Computed values

| crystal | system | functional | remark | result |
|---|---|---|---|---|
| *CF2O → *CF2 + *O over Rh(100) | - | harmonic transition-state theory on rev-vdW-DF2 | this method missed its lab check on barriers | log10 of the forward rate coefficient in s⁻¹ at 200 °C 3.9; log10 of the forward rate coefficient in s⁻¹ at 300 °C 5.5; log10 of the forward rate coefficient in s⁻¹ at 400 °C 6.7; log₁₀(k_−1/s⁻¹), reverse step, per site with θ = 1 for each reacting adsorbate, T = 300 °C 3.4; log10 γ at 300 °C, γ = reaction probability per gas-surface collision -5.3 |
| the reaction Ru(cymene)(tmm)* → Ru(cyclo[C(CH(CH3)2)CHCHC(CH2)CHCH])(tmm)* + H* on Ru(0001) precovered with 5.0 O per nm² | 1.59 nm² cell, cymene: p-cymene, tmm: trimethylenemethane | harmonic transition-state theory on RPBE//rev-vdW-DF2 | may be too fast, as any rise to the separated fragments isn't counted; the reactant is unbound in this method, so this means little | log10 of the forward rate coefficient in s⁻¹ at 200 °C 8.3; log10 of the forward rate coefficient in s⁻¹ at 300 °C 9.2; log10 of the forward rate coefficient in s⁻¹ at 400 °C 9.8 |
| surface reaction Ir(cyclo[C(CHCH3)CHCHCHCH])_ads → Ir_ads + cyclo[C(CHCH3)CHCHCHCH]_ads on Ir(211) | - | harmonic transition-state theory on RPBE//rev-vdW-DF2 | an adsorbate's ring lies on the surface, and has nearly left its metal; the saddle has no imaginary mode on a rigid slab | log10 of the forward rate coefficient in s⁻¹ at 200 °C 0.1; log10 of the forward rate coefficient in s⁻¹ at 300 °C 2.3; log10 of the forward rate coefficient in s⁻¹ at 400 °C 3.9 |